Simulation summary

gaseous NbF3Cl2, name: dichlorotrifluoroniobium by CCSD(T)//ωB97X-D3(BJ) (remark: not checked against measurements) -> vertical ionization energy 12.63 eV, adiabatic ionization energy 10.99 eV, vertical electron affinity 1.91 eV, adiabatic electron affinity 2.78 eV, anion vertical detachment energy 3.30 eV
gaseous MgCl(OSiMe3), name: chloro(trimethylsiloxo)magnesium by CCSD(T)//ωB97X-D3(BJ) (remark: not checked against measurements) -> vertical ionization energy 9.99 eV, adiabatic ionization energy 9.06 eV, vertical electron affinity 0.36 eV, adiabatic electron affinity 0.88 eV, anion vertical detachment energy 1.82 eV
gaseous Co(CO)(NO)(thf), name: carbonyl(nitrosyl)(tetrahydrofuran)cobalt by PBE0-D3(BJ)//ωB97X-D3(BJ) (remark: not checked against measurements) -> vertical ionization energy 6.66 eV, adiabatic ionization energy 6.43 eV, adiabatic electron affinity (the anion is in loosely held pieces) 0.82 eV
gaseous Ti(MeCp)H3, name: trihydrido(methylcyclopentadienyl)titanium by ωB97M-V//ωB97X-D3(BJ) (remark: not checked against measurements) -> vertical ionization energy 9.33 eV, adiabatic ionization energy (the cation is rearranged) 7.59 eV, vertical electron affinity 0.73 eV, adiabatic electron affinity 1.21 eV, anion vertical detachment energy 1.48 eV
gaseous Ru(CO)2(tBu-dad), name: dicarbonyl(1,4-di-tert-butyl-1,4-diazabutadiene)ruthenium by ωB97M-V//ωB97X-D3(BJ) (remark: not checked against measurements; a ground state's spin is unsure) -> vertical ionization energy 5.91 eV, adiabatic ionization energy 5.59 eV, vertical electron affinity 1.49 eV, adiabatic electron affinity 1.67 eV
gaseous P(NH2)(OtBu)2, name: aminobis(tert-butoxy)phosphine by ωB97M-V//ωB97X-D3(BJ) (remark: not checked against measurements) -> vertical ionization energy 8.36 eV, adiabatic ionization energy 7.35 eV
gaseous Ge(hmds)(OH), name: (bis(trimethylsilyl)amido)(hydroxo)germanium by PBE0-D3(BJ)//ωB97X-D3(BJ) (remark: not checked against measurements) -> vertical ionization energy 8.46 eV, adiabatic ionization energy 7.84 eV, adiabatic electron affinity 0.52 eV, anion vertical detachment energy 1.09 eV
gaseous Y(OH)(OiPr)2, name: hydroxodiisopropoxoyttrium by B2GP-PLYP-D3(BJ)//ωB97X-D3(BJ) (remark: not checked against measurements) -> vertical ionization energy 9.40 eV, adiabatic ionization energy 8.62 eV, vertical electron affinity 0.21 eV, adiabatic electron affinity 0.44 eV, anion vertical detachment energy 0.65 eV
gaseous ZrF4(NCMe), name: (acetonitrile)tetrafluorozirconium by CCSD(T)//ωB97X-D3(BJ) (remark: not checked against measurements) -> vertical ionization energy 13.77 eV, adiabatic ionization energy (the cation is rearranged) 11.29 eV, anion vertical detachment energy (the anion is rearranged) 2.97 eV
gaseous MoCl5(OSiMe3), name: pentachloro(trimethylsiloxo)molybdenum by PBE0-D3(BJ)//ωB97X-D3(BJ) (remark: not checked against measurements) -> vertical ionization energy 9.96 eV, vertical electron affinity 4.03 eV, adiabatic electron affinity 4.34 eV, anion vertical detachment energy 4.48 eV
gaseous Co(MeCp)(C4H6), name: (butadiene)(methylcyclopentadienyl)cobalt by B2GP-PLYP-D3(BJ)//ωB97X-D3(BJ) (remark: not checked against measurements; the double hybrid and the other functionals disagree; spin-contaminated) -> vertical ionization energy 7.99 eV, adiabatic ionization energy 7.71 eV
gaseous NbCl4(NHtBu), name: (tert-butylamido)tetrachloroniobium by B2GP-PLYP-D3(BJ)//ωB97X-D3(BJ) (remark: not checked against measurements) -> vertical ionization energy 9.88 eV, vertical electron affinity 2.12 eV, adiabatic electron affinity 2.67 eV, anion vertical detachment energy 2.91 eV
gaseous Ir(iPr-amd)(C2H4), name: (N,N'-diisopropylacetamidinato)(ethylene)iridium by r²SCAN-D4//ωB97X-D3(BJ) (remark: not checked against measurements) -> vertical ionization energy 6.06 eV, adiabatic ionization energy 5.89 eV, adiabatic electron affinity 1.09 eV, anion vertical detachment energy 1.59 eV
gaseous AsH(OiPr)2, name: diisopropoxyarsine by ωB97M-V//ωB97X-D3(BJ) (remark: not checked against measurements) -> vertical ionization energy 9.51 eV, adiabatic ionization energy 8.58 eV, adiabatic electron affinity 0.08 eV, anion vertical detachment energy 2.21 eV
gaseous Cr(CO)4(OH2), name: aquatetracarbonylchromium by PBE0-D3(BJ)//ωB97X-D3(BJ) (remark: not checked against measurements; the double hybrid and the other functionals disagree) -> vertical ionization energy 7.48 eV, vertical electron affinity 0.84 eV